Calculated properties

crystal & symmetry & case & theory & result \\
\hline
Mn4Ir2Co4NiPdGa4 & I-42m & - & MS1 & magnetic moment 1.2 μB per atom \\
orthorhombic palladium monosilicide & - & In$_\text{Si}$, site fraction 1/16 & r²SCAN & density of states within about 0.4 eV of the Fermi level 0.252 states/eV per atom \\
SnSiGe$_2$ & Cm & neutral Ge$_\text{Si}$ (site 2 of 4), 32-atom simulation cell, with respect to the elemental phases & PET-MAD-S 1.6 (machine-learned potential) & formation energy -0.1 eV \\
Na$_2$Li$_2$NpO$_5$ & Cm & - & r²SCAN & formation energy -2.5 eV per atom \\